First-principles data

crystal	symmetry	case	method	remark	result
diffusion of the O self-interstitial along the (101) twin boundary in monoclinic ZrO2	-	net charge -2 e	DFT (PBEsol)	not checked against measurements; no finite-size charge correction	activation energy for migration along [010] 0.67 eV; activation energy for migration along [-101] 0.53 eV; excess migration barrier over bulk for the easiest direction 0.33 eV
WSi2	I4/mmm	Co migration by the vacancy mechanism, on Si's site, paired with a vacancy of Si	optB86b-vdW on r2SCAN geometries	not checked against measurements; activation energies built on it missed their lab check	E_m in the (001) plane 0.24 eV; upper bound on the migration barrier for three-dimensional diffusion 1.88 eV; peak energy of the highest impurity–vacancy exchange step, measured from the most strongly bound impurity–vacancy pair 0.12 eV
tetragonal Pt2Si	I4/mmm	Pt vacancy defect	DFT (r2SCAN)	this method missed its lab check on diffusion in compounds	activation energy for migration within the ab plane 1.27 eV; basal-plane diffusion activation energy Q, E_f + E_m, stoichiometric composition at 300 °C 2.43 eV; activation energy for migration along [001] 1.82 eV; Q∥c (formation plus migration), stoichiometric crystal at 300 °C 2.99 eV
cubic Ir	Fm-3m	Al diffusion via vacancies, Ir-site substitutional–vacancy pair, vacancy also on the Ir site	PBEsol on r2SCAN geometries	not checked against measurements	E_m (3D) 2.53 eV; peak energy of the highest impurity–vacancy exchange step, measured from the most strongly bound impurity–vacancy pair 0.74 eV; solute–vacancy binding enthalpy at 0 K (positive when the pair is bound) -0.07 eV
orthorhombic NiSi	Pnma	Ni vacancy defect	DFT (PBEsol)	the same calculation in r2SCAN missed its lab check on diffusion in compounds; a lower path may exist	a-axis diffusion barrier 2.49 eV; sum of defect formation energy and migration barrier along a, stoichiometric crystal at 300 °C 3.80 eV; activation energy for migration along [010] 2.02 eV; E_f + E_m for diffusion along [010], stoichiometric crystal at 300 °C 3.33 eV; activation energy for migration along [001] 2.49 eV; Q∥c (formation plus migration), stoichiometric crystal at 300 °C 3.80 eV
silicon vacancy on the Hf/Si-terminated (101) face of Hf2Si in the CuAl2 structure	-	ideal surface with the energetically preferred termination	DFT (r2SCAN)	this method missed its lab check on pure metals' adatoms; uses lower magnetic states in which it wasn't relaxed; this ideal face wouldn't be stable in equilibrium	E_m (∥ [-1-11]) 2.31 eV; sum of formation and migration energies for diffusion along [-1-11], stoichiometric composition at 300 °C 3.89 eV; diffusion barrier E_m perpendicular to [-1-11] 2.95 eV; E_a of diffusion ⊥ [-1-11], formation energy included, stoichiometric crystal at 300 °C 4.52 eV
Mo3Al	Pm-3n	Mo vacancy	DFT (PBEsol)	the same calculation in r2SCAN missed its lab check on diffusion in compounds	migration energy barrier 1.54 eV; activation energy for diffusion (formation + migration), stoichiometric crystal at 300 °C 4.80 eV
α-quartz SiO2	P3_221	Au diffusing interstitially, path: the lowest for long-range travel along one line, charge -1	DFT (PBEsol)	not checked against measurements	migration energy barrier 0.10 eV
cubic RhSi	P2_13	substitutional Rh on the Si sublattice paired with a single Si vacancy	DFT (PBEsol)	the same calculation in r2SCAN missed its lab check on diffusion in compounds	migration energy barrier 1.02 eV; activation energy for diffusion (formation + migration), stoichiometric crystal at 300 °C 4.10 eV
ferroelectric orthorhombic HfO2	-	Fe diffusing interstitially, path: the lowest for long-range travel along one line, charge +3	DFT (PBEsol)	a change of spin could lower the barrier; not checked against measurements	migration energy barrier 3.00 eV
cubic AlRu	Pm-3m	Ge diffusion via vacancies, Al-site substitutional–vacancy pair, vacancy also on the Al site	optB86b-vdW on r2SCAN geometries	not checked against measurements; a structure wasn't relaxed in its final electronic state; an upper bound; activation energies built on it missed their lab check	E_m (3D) 2.97 eV; peak energy of the highest impurity–vacancy exchange step, measured from the most strongly bound impurity–vacancy pair 2.54 eV
tetragonal Al3Ti	I4/mmm	Fe diffusion via vacancies, Al-site substitutional–vacancy pair, vacancy also on the Al site	optB86b-vdW on r2SCAN geometries	not checked against measurements; an upper bound; activation energies built on it missed their lab check	E_m in the (001) plane 0.83 eV; upper bound on the migration barrier for three-dimensional diffusion 1.17 eV; peak energy of the highest impurity–vacancy exchange step, measured from the most strongly bound impurity–vacancy pair 0.83 eV
diffusion of the interstitial N along the Σ3 (111)[1-10] symmetric tilt grain boundary in CsCl-type NiAl	-	-	DFT (r2SCAN)	not checked against measurements	activation energy for migration along [1-10] 1.07 eV; activation energy for migration along [11-2] 1.07 eV; excess migration barrier over bulk for the easiest direction 0.53 eV; migration barrier in the easiest direction minus the bulk's, plus the segregation energy -0.69 eV
InP	-	Ru diffusing interstitially, path: the lowest for long-range travel, charge 0	DFT (r2SCAN)	-	migration energy barrier 0.50 eV
the Ta adatom on Si-terminated CuAl2-type Ta2Si(211)	-	top atoms shifted to the lowest form found in the cut's own cell	DFT (PBEsol)	the same calculation in r2SCAN missed its lab check on pure metals' adatoms; this form of the face wouldn't be stable in equilibrium	E_m (∥ [-111]) 1.48 eV; sum of formation and migration energies for diffusion along [-111], stoichiometric composition at 300 °C 2.19 eV; E_TS − E(lowest metastable state) on the migration path along [-111] 1.19 eV
Al3Lu	Pm-3m	Lu vacancy	DFT (PBEsol)	the same calculation in r2SCAN missed its lab check on diffusion in compounds; a lower path may exist	migration energy barrier 3.61 eV; activation energy for diffusion (formation + migration), stoichiometric crystal at 300 °C 4.96 eV
hexagonal AlV2C	P6_3/mmc	Si diffusing interstitially	optB86b-vdW on r2SCAN geometries	not checked against measurements	E_m in the (001) plane 0.34 eV; upper bound on the migration barrier for three-dimensional diffusion 5.23 eV; formation energy of the highest transition state for Si migration, referenced to bulk Si 3.17 eV
trigonal Ta2C	P-3m1	Ru diffusion via vacancies, Ta-site substitutional–vacancy pair, vacancy also on the Ta site	RPBE on r2SCAN geometries	not checked against measurements; a structure wasn't relaxed in its final electronic state; activation energies built on it missed their lab check	E_m in the (001) plane 2.84 eV; upper bound on the migration barrier for three-dimensional diffusion 3.42 eV; peak energy of the highest impurity–vacancy exchange step, measured from the most strongly bound impurity–vacancy pair 2.84 eV
orthorhombic TiSi2	Fddd	Mo diffusing interstitially, c > b > a	PBEsol on r2SCAN geometries	not checked against measurements	E_m (3D) 1.24 eV; formation energy of the highest transition state for Mo migration, referenced to bulk Mo 4.16 eV; relative energy of the true interstitial configuration, referenced to the most stable configuration with the atom on a host site 0.20 eV; interstitial migration energy E_m along a path that never takes a substitutional site 1.04 eV
HfAl	Cmcm	interstitial Al	RPBE	the same calculation in r2SCAN missed its lab check on diffusion in compounds	a-axis diffusion barrier 0.24 eV; sum of defect formation energy and migration barrier along a, stoichiometric crystal at 300 °C 3.29 eV; activation energy for migration along [010] 1.41 eV; E_f + E_m for diffusion along [010], stoichiometric crystal at 300 °C 4.46 eV; activation energy for migration along [001] 1.34 eV; Q∥c (formation plus migration), stoichiometric crystal at 300 °C 4.40 eV
rutile SnO2	-	Ga diffusing interstitially, path: the lowest for long-range travel along one line, charge +3	DFT (r2SCAN)	not checked against measurements	migration energy barrier 0.12 eV; migration volume ΔV_m = ∂E_m/∂P 2.2 Å³; biaxial strain sensitivity of the activation energy for migration, (001) plane, tension positive -20 meV/%; strain sensitivity of the diffusion (migration) barrier, ∂E_m/∂ε, uniaxial stress along [100], tension positive -4 meV/%
ruthenium vacancy on the Al/Ru-terminated (112) face of Ru2Al3 in the Os2Al3 structure	-	ideal surface with the energetically preferred termination	RPBE	the same calculation in r2SCAN missed its lab check on pure metals' adatoms; this ideal face wouldn't be stable in equilibrium; uses lower magnetic states in which it wasn't relaxed	E_m (∥ [-110]) 2.02 eV
trigonal W2C	P-31m	Ti diffusing interstitially	DFT (r2SCAN)	not checked against measurements	E_m (3D) 1.34 eV; formation energy of the highest transition state for Ti migration, referenced to bulk Ti 5.46 eV
Ti	P63/mmc	Ag migration by the interstitial mechanism	RPBE on r2SCAN geometries	not checked against measurements; activation energies built on it missed their lab check	E_m in the (001) plane 0.56 eV; interstitial migration energy E_m along a path that never takes a substitutional site 0.23 eV
TiN	-	N-vacancy-assisted migration of N-site As, path: the lowest for long-range travel	RPBE	not checked against measurements	migration energy barrier 3.12 eV
rutile GeO2	P42/mnm	N migration by the interstitial mechanism, path: the lowest for long-range travel, charge +1	hybrid DFT (HSE06)	not checked against measurements	migration energy barrier 0.89 eV; migration volume ΔV_m = ∂E_m/∂P -0.2 Å³; biaxial strain sensitivity of the activation energy for migration, (001) plane, tension positive -50 meV/%; lower limit over orientations of the slope of hopping barrier versus tensile strain, uniaxial loading along [100] -55 meV/%; max. dE_m/dε over orientations (uniaxial stress ∥ [100], tensile ε > 0) 27 meV/%
hexagonal TaSi2	P6_222	Mo diffusing interstitially	optB86b-vdW on r2SCAN geometries	not checked against measurements	E_m (3D) 1.16 eV; formation energy of the highest transition state for Mo migration, referenced to bulk Mo 5.96 eV
diffusion of the pair of substitutional Ge and a vacancy on Si sites along the Σ5 (210)[001] symmetric tilt grain boundary in diamond-cubic Si	-	net charge 0 e	hybrid DFT (HSE06)	not checked against measurements	activation energy for migration along [001] 2.34 eV; activation energy for migration along [1-20] 2.38 eV; excess migration barrier over bulk for the easiest direction 1.73 eV; migration barrier in the easiest direction minus the bulk's, plus the segregation energy -0.30 eV
diffusion of the Al vacancy along the Σ3 (112)[1-10] symmetric tilt grain boundary in CsCl-type RhAl	-	-	DFT (PBEsol)	not checked against measurements	activation energy for migration along [1-10] 1.78 eV; activation energy for migration along [11-1] 2.34 eV; excess migration barrier over bulk for the easiest direction -0.38 eV; migration barrier in the easiest direction minus the bulk's, plus the segregation energy -0.21 eV
HfZrO4	Pc	Ag migration by the interstitial mechanism, an ordered alloy, path: the lowest for long-range travel along one line, charge +1	DFT (PBEsol)	not checked against measurements	migration energy barrier 1.20 eV
orthorhombic TiAl2	Cmmm	Ti self-interstitial, with b the longer of the a and b axes	DFT (r2SCAN)	this method missed its lab check on diffusion in compounds; a lower path may exist; uses lower magnetic states in which it wasn't relaxed	a-axis diffusion barrier 1.25 eV; sum of defect formation energy and migration barrier along a, stoichiometric crystal at 300 °C 5.49 eV; activation energy for migration along [010] 2.35 eV; E_f + E_m for diffusion along [010], stoichiometric crystal at 300 °C 6.59 eV; E_m (∥ b) from the lowest metastable minimum on the path 1.26 eV
hexagonal Re	P6_3/mmc	Ru diffusion via vacancies, Re-site substitutional–vacancy pair, vacancy also on the Re site	RPBE on r2SCAN geometries	not checked against measurements	E_m (3D) 1.79 eV; peak energy of the highest impurity–vacancy exchange step, measured from the most strongly bound impurity–vacancy pair 1.79 eV; solute–vacancy binding enthalpy at 0 K (positive when the pair is bound) 0.03 eV